Calculated properties

gaseous Mo((CH3)3CN)2(CH3)Cl | ωB97X-D3(BJ) | total dipole moment 3.82 D
hexagonal lanthana, substitutional antimony impurity at the lanthanum site, N↑ − N↓ equivalent to 1 μB at q = +1 and 0 μB at q = 0 | r2SCAN (remark: one charge is never the lowest (negative U); such barriers missed their lab check, and real ones can be far lower) | electron capture barrier Eb (classical, CCD, initial charge state q = +1) 0.86 eV | nonradiative electron capture barrier in the Marcus approximation, charge state +1 before capture 1.03 eV
amorphous mixed oxide of indium, gallium and zinc in the atomic proportions 1:2:1, O atom (bonded to 1 In and 2 Ga; 3.13 Å from the defect) at an O vacancy (charge +2; the missing O was bonded to 1 In, 1 Ga and 1 Zn; nearest metals Zn at 2.4 Å, Ga at 2.8 Å, In at 2.9 Å, Ga at 3.1 Å and Ga at 3.2 Å) | HSE06 on r²SCAN geometries (remark: such values missed their lab check; a learned potential made the glass) | electric quadrupole coupling constant C_Q of the O-17 nucleus 6.56 MHz
reaction Co(tmeda)Cl2* + Si* → Co(tmeda)Cl* + SiCl* on Si-terminated CoSi2(111) precovered with 16.1 Si per nm², 1.49 nm² cell, tmeda: tetramethylethylenediamine | RPBE//rev-vdW-DF2 (remark: the barrier may be too low, as DFT didn't follow the whole path; the clean surface was searched harder than the layer; only an estimate, as no saddle converged; a reactant or product has no intact minimum; it binds differently on the clean surface) | ETS(covered) − ETS(clean), both relative to the gas phase 0.89 eV